Calculated properties

Crystal	Case	Theory	Remark	Result
Cl in-diffusion at Si-terminated IrSi(011)	axes b < a < c, 1.3 Cl atoms/nm², from its most stable site on the surface to that up to 2.15 Å deep	RPBE + harmonic transition-state theory on rescaled rev-vdW-DF2 geometries and vibrations	not checked against measurements; a whole plane shifted sideways, so it may depend on the slab's size; the saddle leads to a state with a displaced host atom	log10 of the rate constant in s⁻¹ (200 °C) -63.7; log10 of the rate constant in s⁻¹ (300 °C) -50.5; log10 of the rate constant in s⁻¹ (400 °C) -41.2
Hf-doped Zn2SnO4 (P4122), 12.5% Hf_Sn, 1.5×10²¹ cm⁻³	neutral dopants in a periodic supercell, undoped r2SCAN lattice parameters, without SOC	DFT-r2SCAN	not checked against measurements	band velocity relative to the undoped band's (corrected for the array's band folding, conduction band, at the level that one electron per dopant would reach) 0.99; spectral weight kept by the unfolded band (conduction band, at the level that one electron per dopant would reach) 96 %; share of the band on Hf (conduction band, at the level that one electron per dopant would reach) 0.8 %; share of the band on the replaced atom before doping (conduction band, at the level that one electron per dopant would reach) 2.7 %